Computed values

NaSbBr4 (C2/c) by r2SCAN+rVV10 shifted to the HSE06 gap → refractive index at 589 nm (along b) 2.19, refractive index at 589 nm (along a) 2.24, refractive index at 589 nm (perpendicular to the ab plane) 2.32
CaB2O2(OH)4 (C2/c) by r2SCAN shifted to the HSE06 gap → refractive index at 589 nm (at 43° from c) 1.60, refractive index at 589 nm (at 42° from a) 1.61, refractive index at 589 nm (along b) 1.62 [observed: refractive index 1.614 (vimsite, at 589 nm, greatest principal value)]
Fe2InBr6Cl2 (P1) by r2SCAN+U+rVV10 shifted to the HSE06 gap → refractive index at 589 nm (at 56° from b) 2.11, refractive index at 589 nm (at 26° from a) 2.15, refractive index at 589 nm (at 20° from c) 2.20
CaFeTeO6 (P312) by r2SCAN+U shifted to the HSE06 gap → refractive index at 589 nm (across c) 2.11, refractive index at 589 nm (along c) 2.00
Ra2NiN2 (I4/mmm) by r2SCAN shifted to the HSE06 gap → refractive index at 589 nm (across c) 3.33, refractive index at 589 nm (along c) 3.32
Ag2PdF5 (Immm) by r2SCAN shifted to the HSE06 gap → refractive index at 589 nm (along a) 3.39, refractive index at 589 nm (along b) 1.92, refractive index at 589 nm (along c) 1.95
SrAu2Br8 (I422) by r2SCAN+rVV10 shifted to the HSE06 gap → refractive index at 589 nm (across c) 2.47, refractive index at 589 nm (along c) 3.87
Ba2CaIn2P4 (C2/m) by r2SCAN+rVV10 shifted to the HSE06 gap → refractive index at 589 nm (at 18° from c) 3.54, refractive index at 589 nm (along b) 3.57, refractive index at 589 nm (at 37° from a) 3.79
SrCaSn(PO4)2 (P2_1/m) by r2SCAN shifted to the HSE06 gap → refractive index at 589 nm (at 53° from c) 1.75, refractive index at 589 nm (at 37° from a) 1.77, refractive index at 589 nm (along b) 1.77
K2SrI2Br2 (C2/m) by r2SCAN+rVV10 shifted to the HSE06 gap → refractive index at 589 nm (along b) 1.81, refractive index at 589 nm (at 16° from a) 1.81, refractive index at 589 nm (at 13° from c) 1.85
RbLi2AcSb2 (P-3m1) by r2SCAN+rVV10 shifted to the HSE06 gap → refractive index at 589 nm (across c) 4.72, refractive index at 589 nm (along c) 3.25
C10H16O4S2 (P-1) by r2SCAN+rVV10 shifted to the HSE06 gap → refractive index at 589 nm (at 36° from a) 1.65, refractive index at 589 nm (at 18° from c) 1.73, refractive index at 589 nm (at 46° from b) 1.76
NaGeSbO5 (C2/c) by r2SCAN shifted to the HSE06 gap → refractive index at 589 nm (nearly perpendicular to the bc plane) 1.78, refractive index at 589 nm (along b) 1.80, refractive index at 589 nm (at 5° from c) 1.80
K2ScPuTe4 (P2/m) by r2SCAN+rVV10 shifted to the HSE06 gap → refractive index at 589 nm (perpendicular to the ab plane) 2.57, refractive index at 589 nm (along b) 2.88, refractive index at 589 nm (along a) 3.08
RbMgCrF6 (Imma) by r2SCAN+U shifted to the HSE06 gap → refractive index at 589 nm (along a) 1.45, refractive index at 589 nm (along b) 1.44, refractive index at 589 nm (along c) 1.44
CdTeF6 (R-3) by r2SCAN shifted to the HSE06 gap → refractive index at 589 nm (across c) 1.70, refractive index at 589 nm (along c) 1.72